{"formula": "V_Si near the Al₂O₃/4H-SiC(0001) interface", "case": "in 4H-SiC, 4.0 Å from C-face Al₂O₃/4H-SiC(0001̄) interface 2, site coordinated by 4 C", "xc": "DFT-HSE06", "remark": "one site in one model; one charge is only metastable; the defect moves or rebonds away from this site; includes a wider rearrangement of the stack; involves a charge that breaks a bond of the interface's own; not converged with the cell's size; a broken-symmetry spin state; this method missed its lab check", "ε(-1/-2) − E_VBM, 4H-SiC [eV]": -0.24, "ε(-1/-2) relative to the conduction band minimum of 4H-SiC, measured downward [eV]": 3.38, "defect level (-1/-2) above EV of a-Al₂O₃ [eV]": 2.29, "thermodynamic transition level (-1/-2), energy below the conduction band minimum of amorphous Al₂O₃ [eV]": 3.15}
{"formula": "α-cristobalite SiO₂(101) with 4.9 single Si-OH groups per nm²", "case": "reaction O-Co(C5H5)* + N2H4 → O-Co(NHNH2)* + CpH (co-reactant's ligand exchange; following O-H* + CoCp2 → O-Co(C5H5)* + CpH; the grafted Co is bonded to one O and one OH of the surface), 1.63 nm² surface cell", "xc": "ωB97M-V//r²SCAN+rVV10", "remark": "not checked against measurements; its electronic state is in doubt; the reference surface isn't in its lowest form", "binding energy before reaction (negative if bound) [eV]": -1.45, "ΔE_rxn from the separated reactants to the separated products, at the most favourable site found [eV]": 1.11, "pre-desorption reaction energy, from separated reactants to adsorbed products [eV]": 0.23}
{"formula": "rutile magnesium difluoride", "case": "oxygen-for-fluorine substitution (OF)", "xc": "DD-RSH-CAM", "shortest O–F separation, defect charge +3 [angstrom]": 1.33, "O displacement from the ideal lattice site, charge state +3 [angstrom]": 1.73}
{"formula": "monoclinic HfO₂ (1̄11) surface after fluorination (18.3 × 10¹⁴ F atoms/cm²)", "case": "C atom (bonded to O and Co; C-O 1.14 Å, C-Co 1.80 Å; one of 5 alike) of intact adsorbed dicobalt hexacarbonyl tert-butylacetylene, coverage 0.76 × 10¹⁴ cm⁻²", "xc": "r²SCAN ΔSCF on r²SCAN+rVV10 geometries", "remark": "not checked against measurements; the surface is metastable, as it has a lower form; a bond of the surface opens; less sure, as electrons probably drifted into a level that the hole pulls down", "core-level C 1s binding-energy shift (relative to C bonded to O and Co in gaseous CCTBA, a mean over 5 such atoms) [eV]": -0.04, "final-state (screening) part of the C 1s shift (relative to C bonded to O and Co in gaseous CCTBA, a mean over 5 such atoms) [eV]": -0.74}
{"formula": "single adsorbed Ti atom on θ-TaN(0001) bearing a full NH layer at the next N positions", "xc": "rev-vdW-DF2", "remark": "the same calculation in r2SCAN+rVV10 missed its lab check on metal adatoms; it has partly or wholly broken a bond of the surface; an idealized termination", "Eb of the adatom relative to the free atom (negative = bound) [eV]": -6.858}
{"formula": "reaction CuI* → Cu* + I* on Al/Cu-terminated η2-CuAl(001) (axes b < c < a)", "xc": "rev-vdW-DF2", "remark": "this method missed its lab check; the saddle has no imaginary mode on a rigid slab", "ETS − EIS, with the adsorbed reactant as initial state [eV]": 0.41, "transition-state energy relative to the gas-phase reactant [eV]": -2.89}
{"formula": "HfZrO4", "sg": "Pc", "case": "La on Zr's site next to W on Hf's site, polar orthorhombic phase, Hf and Zr in alternate (001) planes, charge +1, atom: O with 1 W at 1.84 Å, 1 Hf at 2.36 Å and 1 Zr at 2.39 Å, 1.8 Å from the defect", "xc": "DFT-r2SCAN", "O Bader charge q (ground state) [e]": -1.14, "shift in the QTAIM atomic charge of O from its value in the defect-free crystal [e]": 0.18}
{"formula": "amorphous InGaO_x (In/Ga = 1/5)", "case": "Ga atom (bonded to 4 O; 3.44 Å from the defect) at interstitial H (charge -1; as a hydroxyl; nearest metals Ga at 2.6 Å, In at 2.7 Å, Ga at 2.8 Å, Ga at 3.1 Å and Ga at 3.2 Å)", "xc": "DFT-r2SCAN", "remark": "such values missed their lab check; a learned potential made the glass; metals trap two of the electrons, and in HSE06 such forms are almost never as stable as charge +1; includes a lasting rearrangement of the glass; the sign means little, as η is near 1", "C_Q (e²qQ/h) of ⁷¹Ga [MHz]": -11.8, "η (EFG)": 0.96}
{"formula": "bare Ru(0001)", "case": "band of the antisymmetric deformation of CH3 bonded to N (mixed with the umbrella of CH3 bonded to N; the higher in wavenumber of 2 such; 16 modes per cell) at the reacting site after the step Ta(NMe2)5 → Ta(NMe2)4* + NMe2*, 1.0 nm² cell", "xc": "r²SCAN+rVV10", "remark": "such values missed their lab check in r2SCAN+rVV10; the product may have lower forms", "lower end of the band's harmonic frequency range [cm^-1]": 1437, "max. harmonic freq. in the band [cm^-1]": 1517}
{"formula": "PH₃(ads) → PH₂(ads) + H(ads) on the Rh(100) surface", "xc": "harmonic transition-state theory on r²SCAN+rVV10//rev-vdW-DF2", "remark": "the same calculation in rev-vdW-DF2 missed its lab check on barriers; the saddle is mainly another motion than the bond's breaking", "200 °C forward rate constant, log10(k/s⁻¹)": 12.2, "300 °C forward rate constant, log10(k/s⁻¹)": 12.2, "400 °C forward rate constant, log10(k/s⁻¹)": 12.2, "log10 of the backward rate constant in site⁻¹ s⁻¹ at 300 °C and unit coverages": 3.1, "log10 of the reactive sticking probability at 300 °C": 0.0}
{"formula": "intermediate formed when VCl₄ undergoes gas-phase ligand exchange with AlI₃ to yield VCl₃I and AlClI₂", "case": "doublet, with both the old and the new bonds, off the path", "xc": "ωB97M-V//ωB97X-D3(BJ)", "remark": "not checked against measurements", "H_rel (298 K, separated reactants as zero) [kJ/mol]": -40.1}
{"formula": "anatase TiO2", "sg": "I41/amd", "case": "N on O's site next to N on O's site, charge -1, spin 1/2, about C1 symmetry, nucleus: N with 3 Ti at 1.96 to 2.05 Å, part of the defect and with the most spin", "xc": "DFT-HSE06", "remark": "this charge is never the stable one", "p-projected spin magnetization within the atom's PAW sphere [electrons]": 0.494}